DFT results

Sr2CuPdCl8 (space group Fmmm); r2SCAN (remark: not the ground state; doubtful: two programs disagree under PBEsol); net magnetic moment 0.08 μB/atom
CrCu3Te2Se2 (space group Cmm2); HISS; net magnetic moment 0.13 μB/atom
CoPdAgIn (space group Pmmm), +3% shear strain between [001] and [010]; AM05+SOC; net magnetic moment 0.30 μB/atom
TbCuP2 (space group I-4m2); r2SCAN; net magnetic moment 1.49 μB/atom
TiVSn2O8 (space group Immm); PBEsol; net magnetic moment 0.08 μB/atom
FeCo2PdN (space group P4/mmm); LDA; net magnetic moment 1.16 μB/atom
Sc2CrAuC (space group P4/mmm), at 4 GPa; r2SCAN; net magnetic moment 0.50 μB/atom
K2FeGeTe4 (space group I-42m), -1% uniaxial strain along [001]; WC; net magnetic moment 0.50 μB/atom